Calculated properties

orthorhombic Pb8Ti8O23 (Pmm2) by DFT (r2SCAN) => compression modulus 63 GPa
cubic HfTaTc2 (Fm-3m) by DFT (r2SCAN) => compression modulus 233 GPa
orthorhombic Ba2CaAs2 (Ibam) by r2SCAN+rVV10 => compression modulus 36 GPa
tetragonal CaLa2Te4 (I-42d) by r2SCAN+rVV10 => compression modulus 49 GPa